Calculated properties

- low-density amorphous structure of InGaZnO₄ at 5.53 grams per cubic centimetre, O atom (neighbours Ga at 1.96 Å (which has 5 O), Zn at 1.96 Å (4 O), In at 2.17 Å (5 O), In at 2.22 Å (5 O); 2.54 Å from the defect) at interstitial H (charge -1; as H on metal; nearest metals In at 1.9 Å, In at 2.0 Å, Zn at 2.2 Å, Ga at 3.2 Å and Zn at 3.3 Å): LAK ΔSCF on r2SCAN geometries (remark: not checked against measurements; a learned potential made the glass; usually not the lowest form at this charge; without the cell's charged background, about 0.2 eV higher per unit of positive charge) XPS chemical shift ΔE_b of the O 1s level relative to its mean in the defect-free film -0.10 eV